Simulation summary

AgNiSbXeF11 (space group No. 15) was studied in r²SCAN, where its volume equals 15.1 Å³ per atom.